[r2SCAN] Au-In-Bi compound AuInBi (space group P63mc): energy of formation = -0.08 eV/atom
[AM05] Sc3Si5 (space group P1): density of states within about 0.4 eV of the Fermi level = 0.319 states/eV per atom
[rev-vdW-DF2] GeSb2Te4 (space group R3m), sheet, 1-layer slab (remark: doubtful): electron affinity = 4.94 eV
[HSE06] Ca2Ni4InSb3 (calcium nickel indium antimonide) (space group P-4m2), neutral antisite antimony on the nickel sublattice (site 2 of 3), 30-atom supercell: density of states within about 0.4 eV of the Fermi level = 0.344 states/eV per atom
[HSE06] Fe-Pd-Cu compound FePd3Cu (space group Cmcm), (001) face, 5.8 Å thick film (remark: doubtful: it includes the strain energy of another functional's geometry): surface energy = 1.55 J/m2
[HSE06] Fe2O3 (iron oxide) (space group R-3c), fluorine on the oxygen site, doped with 16.7% fluorine: largest spin moment on one atom = 4.089 μB
[PBEsol] Ti2RuNi2Al5 (space group P4/mmm), (110) surface, 6.2 Å film: density of states within about 0.2 eV of the Fermi level = 0.756 states/eV per atom
[N12] Sc8C3N (space group R-3m), neutral scandium vacancy (next to 2 C and 1 N), 24-site supercell, all Δμ = 0 relative to the elemental phases (remark: doubtful: it includes the strain energy of another functional's geometry): defect formation energy = 4.01 eV
[r2SCAN] RhNiAl2 (space group P4/mmm), neutral Rh-on-Al antisite (site 1 of 2), 24-atom cell: mean outward shift of the defect site's first shell of neighbours = 0.031 Å, largest shift of a host atom = 0.095 Å
[HSE06] LaCuO2 (lanthanum copper oxide) (space group P63/mmc): lattice constant a = 3.830 Å, lattice constant c = 11.39 Å
[HSE06] ordered GaP0.125As0.875 (space group R3), aluminum on the gallium site (site 2 of 4), 1 out of 16: theoretical gap between filled and empty levels = 0.200 eV
[PBEsol] In2Al2N3Sb (space group Pm), neutral indium vacancy (site 2 of 4), 32-atom supercell (remark: doubtful): density of states within about 0.4 eV of the Fermi level = 0.138 states/eV per atom
[r2SCAN] V-Cr-Ru-Ga compound VCrRuGa (space group F-43m), (110) face, 8.4 Å thick film (remark: doubtful: it includes the strain energy of another functional's geometry): surface energy = 2.12 J/m2
[SCAN+rVV10] ordered Sr0.8Ca0.2O (001) surface (space group I4/m), 10.1 Å thick film: electron affinity = 0.95 eV
[SOGGA] GdCuGe (space group P63/mmc), (11-20) surface, 8.4 Å film (remark: doubtful: it includes the strain energy of another functional's geometry): surface energy = 1.69 J/m2
[r2SCAN] PdZn2F6 (space group P-31m), neutral Xe interstitial, 27-atom cell (remark: doubtful: a missing or small moment may come from starting with too little spin, or none): density of states within about 0.4 eV of the Fermi level = 0.146 states/eV per atom
[r2SCAN+rVV10+SOC] Ti2Ru2NiAl (space group P3m1): density of states within about 0.4 eV of the Fermi level = 0.722 states/eV per atom
[SevenNet-l3i5 (machine-learned potential)] Hf-Pd-Ga compound Hf6PdGa2 (space group P-62m), (10-10) face, 20.2 Å thick film: surface energy = 1.32 J/m2
[r2SCAN] TiSi3TaC5 (space group P3m1), tungsten on the tantalum site, 1 out of 4: lattice constant a = 3.175 Å, lattice constant c = 13.29 Å, mean distance from the doped site to its 4 nearest neighbours = 2.000 Å, change in volume per atom = -0.593 %
[r2SCAN] Ti3TaNb3C7 (space group R3m), Cl substituting for C (site 5 of 7), 14.3% Cl: density of states within about 0.4 eV of the Fermi level = 0.367 states/eV per atom
[PBEsol] ordered Zr0.5Ti0.5N (010) surface (space group C2/m), 6.2 Å thick film: theoretical band gap = 0.00 eV
[HSE06] Ti3Ir2Ge3 (space group P-62m), (10-10) surface, 6.1 Å film: density of states within about 0.2 eV of the Fermi level = 0.501 states/eV per atom
[r2SCAN+rVV10] bixbyite La2O3, potassium on the lanthanum site (site 1 of 2), 1 out of 16: substitution energy = 9.24 eV
[r2SCAN] SnSi3C2Ge2 (11-20) surface (space group P3m1), 3.6 Å thick film: ionization energy = 5.13 eV
[r2SCAN+SOC] Ba2Nb5O9 (barium niobium oxide) (space group P4/mmm), tantalum on the niobium site (5-fold site), 1 out of 10 (remark: doubtful: it includes the strain energy of another functional's geometry): substitution energy = 0.02 eV
[HSE06] Pt-Ni-Al compound Pt6Ni5Al (space group C2/m), (100) face, 12.9 Å thick film (remark: doubtful): work function = 4.72 eV
[BLYP] Ca2WO5 (calcium tungsten oxide) (space group C2), (001) face, 21.5 Å thick film: electron affinity = 1.37 eV
[r2SCAN+D3(BJ)-ATM] Ta-W-Mo compound TaW2Mo (space group P4mm), (110) face, 6.7 Å thick film: surface energy = 3.63 J/m2
[LDA] InGa2AlSe6 (indium gallium aluminum selenide) (space group C2/c): energy of formation = -0.55 eV/atom
[HSEsol] Ta2Nb10Sn3As (space group Pmmm), Ga substituting for Sn (next to 12 Nb), 1 in 6: density of states within about 0.4 eV of the Fermi level = 0.754 states/eV per atom
[TM] In7GaP4As4 (space group R3m), neutral phosphorus vacancy (site 1 of 4), 48-site supercell, all Δμ = 0 relative to the elemental phases (remark: doubtful: it includes the strain energy of another functional's geometry): defect formation energy = 2.59 eV
[HSEsol+SOC] SnAs (tin arsenide) (space group R3m), sheet, 3 layers thick: theoretical smallest direct gap = 0.801 eV